First-principles data

* Ru2Ir3B3 [P3m1], (0001) surface: r2SCAN meta-GGA adsorption energy of O by r2SCAN 0.68 eV, adsorption energy of N by r2SCAN 0.15 eV, adsorption energy of N less that of O by r2SCAN -0.54 eV
* Sr₃AsBr₃ [Pm3̄m]: r2SCAN meta-GGA bulk modulus 32 GPa